Simulation summary

- bare monoclinic ZrO2(-111), band of the Mo-O stretch of O bonded to Mo and Zr (the lower in wavenumber of 2 such; one mode per cell) at the reacting site after the step MoO2Cl2 → MoO2Cl* + Cl*, 1.3 nm² cell: DFT-PBEsol (remark: not checked against measurements; the product may have lower forms) out-of-plane IR intensity per cell 19 km/mol
- bare α-Al2O3(0001), band of the torsion of CH3 bonded to Si (the lower in wavenumber of 2 such; one mode per cell) at the reacting site after the step SiMe3Cl → SiMe3* + Cl*, 1.4 nm² cell: DFT-PBEsol (remark: not checked against measurements; other bonds also changed, which the equation doesn't show; the product may have lower forms) out-of-plane IR intensity per cell 2.0 km/mol